{"compound": "α-gallium", "system": "(010) face, 3.9 Å film", "method": "MS2", "remark": "doubtful", "density of states within about 0.2 eV of the Fermi energy [states/eV per atom]": 0.367}
{"compound": "chalcopyrite magnesium silicon phosphide", "method": "r²SCAN+rVV10", "bulk modulus [GPa]": 80}
{"compound": "InGa2Bi3", "space_group": "P3m1", "method": "PBE", "unit-cell parameter a [angstrom]": 4.649, "unit-cell parameter c [angstrom]": 11.47}
{"compound": "GaAlNP", "space_group": "No. 160", "system": "(11-20) face, 7.0 Å film", "method": "PBE", "mean distance to the closest neighbouring atom [angstrom]": 1.936, "film thickness t from the outermost nuclear positions [angstrom]": 6.019, "minimum atomic pair distance r_min [angstrom]": 1.734}
{"compound": "Al2CS", "space_group": "R3m", "system": "(11-20) surface, 10.4 Å film", "method": "PBE+D2", "computed smallest direct gap [eV]": 0.963}
{"compound": "ScAgP2S6", "space_group": "No. 163", "method": "LDA", "computed Eg [eV]": 1.81}
{"compound": "hexagonal nickel(II) telluride", "system": "(11-20) face, 4.0 Å film", "method": "PBEsol", "mean distance to the closest neighbouring atom [angstrom]": 2.483, "film thickness t from the outermost nuclear positions [angstrom]": 2.475, "minimum atomic pair distance r_min [angstrom]": 2.483}
{"compound": "Ge4P2BrCl", "system": "substitutional carbon impurity at the phosphorus site (site 1 of 2) in a sheet, 25% C", "method": "PBEsol", "thickness t measured between outermost atomic centres [angstrom]": 8.203, "average distance from the dopant site to its 4 nearest neighbors [angstrom]": 2.036, "areal strain based on area per atom [%]": -2.615}
{"compound": "Zr2NbMoC4", "space_group": "No. 12", "system": "(010) face, 6.4 Å film", "method": "PBE", "electron work function [eV]": 3.55}
{"compound": "GaAl2PAs2", "space_group": "P3m1", "system": "(11-20) surface, 4.0 Å film", "method": "PBE+D3(BJ)", "computed Eg [eV]": 1.89}
{"compound": "rock-salt ScS", "space_group": "Fm-3m", "method": "PBE", "density of states within about 0.2 eV of the Fermi energy [states/eV per atom]": 0.509, "Fermi-surface average of vF [10⁵ m/s]": 7.475}
{"compound": "TiMoSSe3", "space_group": "No. 156", "system": "neutral titanium vacancy defect (next to 6 Se), 36-atom cell", "method": "PBE+D3(BJ)", "density of states within about 0.4 eV of the Fermi energy [states/eV per atom]": 0.303}